Calculated properties

r2SCAN+rVV10 run on (0001) face of beta-Si₃N₄ bearing 6.0 chlorine atoms and 6.0 NH groups per square nanometer, etch step (*N)2(*NH)SiCl + HCl(g) → (*N)2SiCl2···*NH2 (HCl adding across the Si-N back bond (to *NH)), A_cell = 1.50 nm² (remark: this method missed its lab check on barriers) finished: E_act (adsorbed reactants → TS) = 2.00 eV, TS energy relative to isolated reactants = 1.83 eV, reverse barrier = 0.07 eV, overall activation energy (maximum energy increase from any state to any subsequent state) = 2.00 eV
r2SCAN+rVV10 run on Q³ α-cristobalite SiO₂(101) surface (4.9 SiOH nm⁻²), band of the bend of OH bonded to Si (the highest in wavenumber of 3 such; one mode per cell) at the reacting site before the step Hf-O-H* + HfCl4 → Hf-O-HfCl3* + HCl (earlier: HfCl4 binds at O-H and loses Cl as HCl, then H2O replaces the grafted group's Cl with OH, releasing HCl (three times)), 1.6 nm² per periodic cell (remark: not checked against measurements) finished: out-of-plane IR intensity per cell = 44 km/mol
r2SCAN+rVV10 on rescaled r2SCAN geometries run on TiSi2 (Fddd), C trapped at a vacancy of Ti, C next to 4 Si, including the vacancy's formation, C taken from CH4 with release of H2, removed Ti referred to the pure element (remark: not checked against measurements) finished: solution energy E_sol excluding zero-point energy = 6.85 eV, E_sol incl. r2SCAN ZPE = 6.28 eV
rev-vdW-DF2 run on AbC AcB structure of the antiparallel (AP) bilayer with PtSe₂ above SnS₂, anion positions in capital letters, lowest plane first, strained to remove the lattice mismatch (remark: not checked against measurements) finished: electrostatic potential offset between vacuum plateaus (top minus bottom) = 125.9 mV, interlayer shear mode (SM) frequency for rigid layers = 17.8 cm-1, interlayer breathing mode frequency in the rigid-layer approximation = 29.9 cm-1
ωB97M-V//ωB97X-D3(BJ) run on gas-phase dissociation Ru(dmbd)(CO)3 → Ru(dmbd)(CO)2 + CO, dmbd: 2,3-dimethylbutadiene (remark: not checked against measurements) finished: bond dissociation energy D_0 = 1.65 eV
r2SCAN run on CoSi₂ (No. 225), free-standing (111) nanofilm (thickness 1.23 nm), 12-atomic-layer slab, both surfaces Si-terminated, unrelaxed spacing of 0.77 Å to the subsurface Co layer, ordered Cl adlayer (8.2 atoms/nm²) on the top surface, T = 300 K, transport along [10-1] (remark: not checked against measurements) finished: G_ball/W (ΔEF = -0.2 eV) = 12.4 G₀/nm, G_ball/W (ΔEF = -0.1 eV) = 12.1 G₀/nm, G_ball/W (ΔEF = +0.1 eV) = 9.82 G₀/nm, G_ball/W (ΔEF = +0.2 eV) = 8.64 G₀/nm
HSE06 on r2SCAN geometries run on interstitial La in H-free amorphous SiOC at 9% C, ground-state site in each structural model, averaged over models (remark: not checked against measurements; the glass is a bond-switching model) finished: (+/0) CTL above the VBM = 4.67 eV
r2SCAN+rVV10 run on hydroxylated monoclinic-phase HfO₂ (-111), OH site density 2.3 per nm² terminal plus 2.3 per nm² bridging, reaction O-H* + Si(nPr)(OMe)3 → O-Si(nPr)(OMe)2* + MeOH (first ligand exchange), in-plane supercell area 1.31 nm² (remark: not checked against measurements) finished: binding energy before reaction (negative if bound) = -2.19 eV, reaction energy after desorption of the gaseous product, relative to the separated reactants = -1.67 eV, ΔE_rxn from the separated reactants to the separated products, at the most favourable site found = -1.97 eV, energy of the adsorbed products relative to the separated reactants, before desorption = -2.89 eV, E_des (product) = 1.22 eV
HSE06-D3(BJ)//r2SCAN+rVV10 run on fluorinated m-ZrO₂(-111) with 18.0 F/nm², reaction ZrCl* + F* + HCl(g) → ZrCl2* + HF(g) at a top Zr atom (originally bonded to already come out onto the surface, 6.4 Å from its site, and has 6 F), restructured surface, 1.33 nm² supercell (remark: not checked against measurements; the surface has many rebuilt forms, and lower ones may exist; the surface is metastable, as it has a lower form) finished: reaction energy for uptake of the ligand = 0.17 eV
transition-state theory on RPBE with PBEsol's prefactor run on Rh/Rh(111), single adatom at an A-type step with alternating Rh and Ag edge atoms (remark: the same calculation in r2SCAN+rVV10 missed its lab check on barriers; the adatom is metastable, as it's lower once it enters or rearranges the surface; the added element's arrangement is assumed; the prefactor is assumed, and may be tenfold off) finished: interlayer mass-transport rate per path, exchange mechanism, downward, at 25 °C = 2.3e+06 s⁻¹, interlayer mass-transport rate per path, exchange mechanism, downward, at 100 °C = 3.7e+07 s⁻¹, interlayer mass-transport rate per path, exchange mechanism, downward, at 250 °C = 8.9e+08 s⁻¹, interlayer mass-transport rate per path, exchange mechanism, downward, at 400 °C = 5.2e+09 s⁻¹
HSEsol run on ZnO, nitrogen substituting for oxygen paired with nitrogen substituting for oxygen, minimum-energy configuration at every charge state (remark: not checked against measurements) finished: relaxation volume (charge state -1, electron reservoir at the VBM) = 0.6 Å^3, charge-state -1 relaxation volume, Fermi level pinned to the conduction band edge = -1.7 Å^3, strain derivative of the defect formation energy, dE_f/dε, for biaxial tension in the (001) plane, q = -1, EF at the VBM = -24 meV/%, strain derivative of the defect formation energy for uniaxial stress along [100] (tensile strain positive), charge state -1, EF at the VBM, minimum over defect orientations = -12 meV/%, upper limit over orientations of the formation energy vs. tensile strain slope, uniaxial stress along [100], charge -1, Fermi energy at the valence band edge = -4 meV/%
r2SCAN ΔSCF on r2SCAN+rVV10 geometries run on amorphous Al2O3 with 7.2 F per nm², surface Al atom (bonded to 4 O and F, and to N of the adsorbate; 1.7 Å below the adsorbate-free surface's top heavy atom) beside intact adsorbed aniline, coverage 0.90 per nm² (remark: its lab check passed, but had no case like this; one small patch, and a learned potential made the glass; the surface is metastable, as it has a lower form; a bond of the surface opens) finished: ΔEB(Al 2p3/2) relative to the substrate line = 0.34 eV, initial-state contribution to the substrate-referenced aluminum 2p3/2 binding-energy shift = 0.30 eV, screening component of the substrate-referenced aluminum 2p3/2 binding-energy shift = 0.04 eV